Crystal & Symmetry & System & Method & Remark & Result \\
\hline
Ba7Al4Ge9 & Fmm2 & r2SCAN structure, axes c < a < b & LAK & - & ballistic conductance per area (across the (001) plane) 0.170 ×10¹⁵ S/m²; ballistic conductance per area (across the (100) plane) 0.0711 ×10¹⁵ S/m²; ballistic conductance per area (across the (010) plane) 0.0867 ×10¹⁵ S/m²; ballistic conductance per area (across the (110) plane) 0.0764 ×10¹⁵ S/m²; ballistic conductance per area (across the (101) plane) 0.140 ×10¹⁵ S/m²; ballistic conductance per area (across the (011) plane) 0.163 ×10¹⁵ S/m² \\
HfBeSi & P6$_3$/mmc & r2SCAN structure & r²SCAN + SOC & - & ballistic conductance per area (across the (0001) plane) 0.131 ×10¹⁵ S/m²; ballistic conductance per area (across the (10-10) plane) 0.114 ×10¹⁵ S/m²; ballistic conductance per area (across the (11-20) plane) 0.113 ×10¹⁵ S/m²; ballistic conductance per area (across the (10-11) plane) 0.119 ×10¹⁵ S/m² \\
Rh3Tl2S2 & R-3m & r2SCAN structure & LAK & - & ballistic conductance per area (across the (0001) plane) 0.373 ×10¹⁵ S/m²; ballistic conductance per area (across the (10-10) plane) 0.379 ×10¹⁵ S/m²; ballistic conductance per area (across the (11-20) plane) 0.375 ×10¹⁵ S/m²; ballistic conductance per area (across the (10-11) plane) 0.381 ×10¹⁵ S/m² \\
Ba$_2$Cd$_3$Bi$_4$ & Cmce & r2SCAN structure, axes a < c < b & HSE06 & without dispersion, so weakly bound layers or chains may lie too far apart & ballistic conductance per area (across the (111) plane) 0.236 ×10¹⁵ S/m² \\
SrCu$_2$Ge$_2$ & I4/mmm & r2SCAN structure & PBEsol & - & ballistic conductance per area (across the (001) plane) 0.664 ×10¹⁵ S/m²; ballistic conductance per area (across the (100) plane) 0.532 ×10¹⁵ S/m²; ballistic conductance per area (across the (110) plane) 0.528 ×10¹⁵ S/m²; ballistic conductance per area (across the (101) plane) 0.557 ×10¹⁵ S/m²; ballistic conductance per area (across the (111) plane) 0.541 ×10¹⁵ S/m² \\
A15 Nb$_3$Al & Pm$\bar{3}$n & - & RPBE & not checked against measurements; the lattice has imaginary phonons at 295 K in one or more functionals & ballistic conductance per area (across the (001) plane) 0.948 ×10¹⁵ S/m²; ballistic conductance per area (across the (110) plane) 0.998 ×10¹⁵ S/m²; ballistic conductance per area (across the (111) plane) 1.01 ×10¹⁵ S/m²; ballistic conductance per area (mean over all planes) 0.991 ×10¹⁵ S/m² \\
Zr$_3$As$_2$ & Pnma & r2SCAN structure, axes b < c < a & r²SCAN + SOC & - & ballistic conductance per area (across the (111) plane) 0.211 ×10¹⁵ S/m² \\
MoSi2-type Zr$_2$Cu & - & r2SCAN structure & LAK & the lattice has imaginary phonons at 295 K in one or more functionals & ballistic conductance per area (across the (001) plane) 0.328 ×10¹⁵ S/m²; ballistic conductance per area (across the (100) plane) 0.485 ×10¹⁵ S/m²; ballistic conductance per area (across the (110) plane) 0.468 ×10¹⁵ S/m²; ballistic conductance per area (across the (101) plane) 0.476 ×10¹⁵ S/m²; ballistic conductance per area (across the (111) plane) 0.467 ×10¹⁵ S/m² \\
YAgSi & P$\bar{6}$2m & r2SCAN structure & HSE06 & - & ballistic conductance per area (across the (0001) plane) 0.0907 ×10¹⁵ S/m²; ballistic conductance per area (across the (10-10) plane) 0.0453 ×10¹⁵ S/m²; ballistic conductance per area (across the (11-20) plane) 0.0446 ×10¹⁵ S/m²; ballistic conductance per area (across the (10-11) plane) 0.0809 ×10¹⁵ S/m² \\
HfRhGe & Pnma & r2SCAN structure, axes b < a < c & r²SCAN + SOC & - & ballistic conductance per area (across the (111) plane) 0.437 ×10¹⁵ S/m² \\
BaRu$_3$Sn$_6$ & Cmcm & r2SCAN structure, axes c < a < b & r2SCAN & - & ballistic conductance per area (across the (111) plane) 0.287 ×10¹⁵ S/m² \\
YRh$_3$Si$_2$ & Imma & r2SCAN structure, axes c < a < b & LAK & - & ballistic conductance per area (across the (111) plane) 0.201 ×10¹⁵ S/m² \\
CaAuCd & Pnma & r2SCAN structure, axes b < a < c & r2SCAN & - & ballistic conductance per area (across the (111) plane) 0.476 ×10¹⁵ S/m² \\
Chevrel phase InMo$_6$S$_8$ & - & r2SCAN structure & LAK & - & ballistic conductance per area (across the (0001) plane) 0.222 ×10¹⁵ S/m²; ballistic conductance per area (across the (10-10) plane) 0.146 ×10¹⁵ S/m²; ballistic conductance per area (across the (11-20) plane) 0.144 ×10¹⁵ S/m²; ballistic conductance per area (across the (10-11) plane) 0.182 ×10¹⁵ S/m² \\
LiLaGe2 & Pnma & r2SCAN structure, axes b < a < c & r2SCAN & - & ballistic conductance per area (across the (001) plane) 0.124 ×10¹⁵ S/m²; ballistic conductance per area (across the (100) plane) 0.137 ×10¹⁵ S/m²; ballistic conductance per area (across the (010) plane) 0.212 ×10¹⁵ S/m²; ballistic conductance per area (across the (110) plane) 0.202 ×10¹⁵ S/m²; ballistic conductance per area (across the (101) plane) 0.133 ×10¹⁵ S/m²; ballistic conductance per area (across the (011) plane) 0.204 ×10¹⁵ S/m² \\
HfVSi & P4/nmm & r2SCAN structure & r²SCAN + SOC & - & ballistic conductance per area (across the (001) plane) 0.290 ×10¹⁵ S/m²; ballistic conductance per area (across the (100) plane) 0.535 ×10¹⁵ S/m²; ballistic conductance per area (across the (110) plane) 0.466 ×10¹⁵ S/m²; ballistic conductance per area (across the (101) plane) 0.491 ×10¹⁵ S/m²; ballistic conductance per area (across the (111) plane) 0.458 ×10¹⁵ S/m² \\